Crystal  System  Functional  Remark  Electron optical mass [mₑ]  Drude plasma frequency [eV]
Zn2SnO4 (P4122) with W on 12.5% of the Zn sites (3.1×10²¹ cm⁻³)  periodic array of neutral dopants, site beside 6 O, at the undoped r2SCAN lattice, site symmetry 2, no spin-orbit coupling  HSE06 on r²SCAN geometries  this method missed its lab check  0.587  2.69